Experiment gives unstrained La2Ti2O7 (monoclinic perovskite, P21) a band gap of 3.8 eV. PBE predicts that pyrochlore La2Ti2O7 [Fd-3m] (+3% uniaxial strain along [110], other dimensions held) has a computed band gap of 2.7 eV.
PET-MAD-S 1.6 (machine-learned potential) predicts that Ga4SbP4As [R3m] (remark: without LO-TO splitting) has a highest zone-center phonon frequency of 362 cm⁻¹.
r2SCAN predicts that δ1-molybdenum mononitride (+2% strain along the [1-100] axis, no transverse cell relaxation) has a lowest optical phonon at the zone centre (negative if imaginary) of 468.3 cm⁻¹.
r2SCAN gives Ge2NiPt [Pmn2_1, orthorhombic] (+1% biaxial (001) strain at constant perpendicular cell length) a mean distance to the nearest neighbour of 2.436 Å, a shortest distance from Ge to its first shell of neighbours of 2.421 Å and a longest distance from Ge to its first shell of neighbours of 2.605 Å.